Formula, Symmetry, System, Method, Result
BiIn, Pmmn, "(010) surface, 16.9 Å thick film", DFT (PBEsol), average nearest-neighbor distance 3.152 Å; height difference between the highest and lowest nuclei in the film 14.54 Å; shortest interatomic contact 3.143 Å
AgMg2Sr, Cmcm, "(001) surface, 12.6 Å thick film", DFT (r2SCAN), average nearest-neighbor distance 2.923 Å; height difference between the highest and lowest nuclei in the film 11.44 Å; shortest interatomic contact 2.777 Å
Au2Pd5V, I4/mmm, "(100) surface, 7.9 Å thick film", DFT (PBEsol), average nearest-neighbor distance 2.606 Å; height difference between the highest and lowest nuclei in the film 6.072 Å; shortest interatomic contact 2.434 Å
BiAgYb, P63mc, "(10-10) surface, 8.3 Å thick film", DFT (r2SCAN), average nearest-neighbor distance 2.939 Å; height difference between the highest and lowest nuclei in the film 7.059 Å; shortest interatomic contact 2.827 Å
HgLiKF6, P312, "(11-20) surface, 8.1 Å thick film", DFT (r2SCAN), average nearest-neighbor distance 1.978 Å; height difference between the highest and lowest nuclei in the film 7.477 Å; shortest interatomic contact 1.776 Å
CoBr2, P-3m1, "sheet, 2 layers", r2SCAN+rVV10, average nearest-neighbor distance 2.579 Å; thickness d from the bottommost to the topmost atom 8.967 Å; average layer spacing d_avg 6.109 Å
Ga2Co2Sr, I4/mmm, "(100) surface, 8.3 Å thick film", DFT (r2SCAN), average nearest-neighbor distance 2.489 Å; height difference between the highest and lowest nuclei in the film 6.805 Å; shortest interatomic contact 2.341 Å
InCu3, I4/mmm, "(100) surface, 7.6 Å thick film", DFT (r2SCAN), average nearest-neighbor distance 2.577 Å; height difference between the highest and lowest nuclei in the film 6.263 Å; shortest interatomic contact 2.504 Å
InTeS2, R-3m, "(10-10) surface, 6.5 Å thick film", DFT (PBEsol), average nearest-neighbor distance 2.494 Å; height difference between the highest and lowest nuclei in the film 6.248 Å; shortest interatomic contact 2.331 Å
Nb3PdS6, R-3, "(11-20) surface, 11.6 Å film", DFT (r2SCAN), average nearest-neighbor distance 2.382 Å; height difference between the highest and lowest nuclei in the film 11.46 Å; shortest interatomic contact 2.289 Å
Sn4Pd, P4/nbm, "(100) surface, 12.9 Å thick film", DFT (r2SCAN), average nearest-neighbor distance 2.719 Å; height difference between the highest and lowest nuclei in the film 11.89 Å; shortest interatomic contact 2.683 Å
CaZnSn, Pnma, "(001) surface, 15.9 Å film", DFT (r2SCAN), average nearest-neighbor distance 2.849 Å; height difference between the highest and lowest nuclei in the film 14.99 Å; shortest interatomic contact 2.644 Å
InAg2Mg, Fm-3m, "(110) surface, 7.0 Å thick film", DFT (r2SCAN), average nearest-neighbor distance 2.876 Å; height difference between the highest and lowest nuclei in the film 5.125 Å; shortest interatomic contact 2.853 Å
CuSn2, Fm-3m, "(111) surface, 14.8 Å film", DFT (r2SCAN), average nearest-neighbor distance 2.749 Å; height difference between the highest and lowest nuclei in the film 12.96 Å; shortest interatomic contact 2.704 Å
NdN, Fm-3m, "(110) surface, 5.3 Å film", DFT (PBEsol), average nearest-neighbor distance 2.355 Å; height difference between the highest and lowest nuclei in the film 3.356 Å; shortest interatomic contact 2.278 Å
TiHf3P4, P3m1, "(11-20) surface, 5.4 Å thick film", DFT (r2SCAN), average nearest-neighbor distance 2.443 Å; height difference between the highest and lowest nuclei in the film 4.014 Å; shortest interatomic contact 2.327 Å
Co5Pt4, -, "(110) film, about 11 Å thick ({100} on the underlying cubic axes), with Fe for the outermost Co", DFT (PBEsol), average nearest-neighbor distance 2.478 Å; thickness d from the bottommost to the topmost atom 9.068 Å; distance from a substituted site to the nearest host atom in the film 2.425 Å
MgCaSbI, R-3m, "two-dimensional structure, 2-layer-thick film", HSE06+D3, average nearest-neighbor distance 2.988 Å; thickness d from the bottommost to the topmost atom 25.51 Å; average layer spacing d_avg 14.51 Å
Zn6S5Te, C2, "(100) surface, 17.4 Å thick film", hybrid DFT (HSE06), average nearest-neighbor distance 2.348 Å; height difference between the highest and lowest nuclei in the film 15.94 Å; shortest interatomic contact 2.275 Å
BiYLa, I4/mmm, "(100) surface, 8.9 Å thick film", DFT (r2SCAN), average nearest-neighbor distance 3.175 Å; height difference between the highest and lowest nuclei in the film 7.463 Å; shortest interatomic contact 3.121 Å
Al2GaC, P63/mmc, "(10-10) surface, 10.6 Å thick film", DFT (r2SCAN), average nearest-neighbor distance 2.169 Å; height difference between the highest and lowest nuclei in the film 9.049 Å; shortest interatomic contact 1.994 Å
NiCo3Fe3, I4mm, "(110) surface, 5.2 Å thick film", DFT (r2SCAN), average nearest-neighbor distance 2.453 Å; height difference between the highest and lowest nuclei in the film 3.584 Å; shortest interatomic contact 2.429 Å
Pt3Rh, Pm-3m, "(111) surface, 6.7 Å thick film", DFT (r2SCAN), average nearest-neighbor distance 2.730 Å; height difference between the highest and lowest nuclei in the film 4.531 Å; shortest interatomic contact 2.709 Å
Ru3Nb2Ti, P-3m1, "(11-20) surface, 4.4 Å thick film", DFT (r2SCAN), average nearest-neighbor distance 2.551 Å; height difference between the highest and lowest nuclei in the film 2.205 Å; shortest interatomic contact 2.547 Å
Cd2MgSTe2, P3m1, "(11-20) surface, 11.0 Å thick film", hybrid DFT (HSE06), average nearest-neighbor distance 2.638 Å; height difference between the highest and lowest nuclei in the film 9.751 Å; shortest interatomic contact 2.465 Å
Nb2RuTe4, C2/m, "(110) surface, 10.6 Å film", DFT (r2SCAN), average nearest-neighbor distance 2.665 Å; height difference between the highest and lowest nuclei in the film 10.03 Å; shortest interatomic contact 2.594 Å
SrSeO3, P21/m, "(001) surface, 18.7 Å thick film", hybrid DFT (HSE06), average nearest-neighbor distance 1.880 Å; height difference between the highest and lowest nuclei in the film 17.16 Å; shortest interatomic contact 1.676 Å
Al3InP2Sb2, R3m, "(11-20) surface, 10.5 Å thick film", hybrid DFT (HSE06), average nearest-neighbor distance 2.478 Å; height difference between the highest and lowest nuclei in the film 9.349 Å; shortest interatomic contact 2.304 Å
V5Ti, Cmmm, "(100) surface, 8.6 Å thick film", DFT (r2SCAN), average nearest-neighbor distance 2.503 Å; height difference between the highest and lowest nuclei in the film 6.670 Å; shortest interatomic contact 2.456 Å
SnPbPo2, R-3m, "(11-20) surface, 9.2 Å thick film", hybrid DFT (HSE06), average nearest-neighbor distance 3.063 Å; height difference between the highest and lowest nuclei in the film 7.393 Å; shortest interatomic contact 3.039 Å
Sn2ZrSe6, R-3, "two-dimensional structure, 2-layer-thick film", HSE06+D3, average nearest-neighbor distance 2.700 Å; thickness d from the bottommost to the topmost atom 9.575 Å; average layer spacing d_avg 6.439 Å
InLiF3, -, "(001)-oriented slab, thickness ≈ 13 Å, indices referred to the ordered cell, Tl substituted for the outermost In", DFT (PBEsol), average nearest-neighbor distance 1.970 Å; thickness d from the bottommost to the topmost atom 12.71 Å; distance from a substituted site to the nearest host atom in the film 2.162 Å